Calculated properties

crystal & space group & case & functional & density of states within about 0.4 eV of the Fermi energy [states/eV per atom] \\
\hline
SrPt₃Ga₄ & P4/mmm & Ni at the Pt position (Ni_Pt) (5-fold site), Ni doping level: 8.33% & BEEF-vdW & 0.456 \\